Within PBEsol, Mg2Fe3P (magnesium iron phosphide) (R-3m, #166) (remark: not the ground state) is found to have an electronic density of states near the Fermi level (within about 0.4 eV) of 0.777 states/eV per atom, a DOS spin polarization near E_F of -34.84 %, an isotropic shear modulus μ (Hill approximation) of 88.24 GPa, a Young's modulus (Voigt–Reuss–Hill average) of 218.8 GPa, an elastic stiffness constant C11 of 262.0 GPa and an elastic stiffness constant C12 of 76.71 GPa.

The neutral zinc vacancy (V_Zn) in ordered Mg0.75Zn0.25La (P4/mmm, #123) (periodic cell with 32 atoms) was studied in r2SCAN, where its electronic density of states near the Fermi level (within about 0.4 eV) equals 0.991 states/eV per atom.

Manganese replacing iron (Mn_Fe) in Ru4FeAl3 intermetallic (P4/mmm, #123) (sublattice concentration 1/4) was studied in HSE06 (remark: doubtful: it includes the strain energy of another functional's geometry), where its substitution energy equals 0.07 eV.

Within PBEsol+D3(BJ), LaBiO4 (P21/c) (remark: doubtful: it includes the strain energy of another functional's geometry) is found to have an enthalpy of formation of -2.14 eV atom⁻¹.

Within r2SCAN, niobium replacing tin (Nb_Sn) in stannite-type SnHgCu2Se4 (sublattice concentration 1/4) is found to have an a-axis length of 5.872 Å, a c-axis lattice parameter of 11.39 Å, an average nearest-neighbor distance at the 4-coordinate dopant site of 2.461 Å and an atomic volume change ΔΩ/Ω_0 of -0.576 %.

Within HSE06, CaVB4 (calcium vanadium boride) (P6/mmm, #191) (remark: doubtful: it includes the strain energy of another functional's geometry) is found to have an enthalpy of formation of -0.47 eV atom⁻¹.

The (11-20) surface of KZnP (potassium zinc phosphide) (P63/mmc, #194) (8.1 Å thick film) was studied in r2SCAN, where its γ_surf equals 0.58 J m⁻².

A freestanding sheet of W2NbS3Te3 (Cm, #8) (2 monolayers) was studied in rev-vdW-DF2, where its calculated VBM–CBM gap equals 0.00 eV.

Within BEEF-vdW, CaP (calcium phosphide) (P-62m, #189) is found to have an enthalpy of formation of -1.13 eV atom⁻¹.

Within TM, arsenic replacing tin (As_Sn) in A15 SnTa3 (sublattice concentration 1/8) is found to have an electronic density of states near the Fermi level (within about 0.4 eV) of 0.909 states/eV per atom.

Within HSE06, the (100) surface of Hg2ZnS3 (mercury zinc sulfide) (Cmc21, #36) (12.1 Å thick film) is found to have an E_vac − E_VBM of 6.33 eV.

Within HSE06, the neutral scandium vacancy (V_Sc) (8-fold site) in Sc4PdAg3 intermetallic (P4/mmm, #123) (32-atom supercell, referenced to the pure elements) (remark: doubtful: it includes the strain energy of another functional's geometry) is found to have a formation energy of 2.05 eV.

Within r2SCAN, ruthenium replacing iridium (Ru_Ir) in Mg3ZrIr4 intermetallic (P4/mmm, #123) (sublattice concentration 1/16) is found to have an electronic density of states near the Fermi level (within about 0.4 eV) of 0.430 states/eV per atom.

Within MS-PBEl, TiRuAl5 intermetallic (P4/mmm, #123) is found to have an electronic density of states near the Fermi level (within about 0.4 eV) of 0.414 states/eV per atom.

ordered KCu2NbTe0.5Se3.5 (P1, #1) (near configuration) was studied in CHGNet 0.3.0 (machine-learned potential), where its binding energy E_b of the defect pair (negative for attraction) equals -0.001 eV.

Mg2YAu intermetallic (Cmcm, #63) was studied in r2SCAN+SOC, where its electronic density of states near the Fermi level (within about 0.2 eV) equals 0.579 states/eV per atom.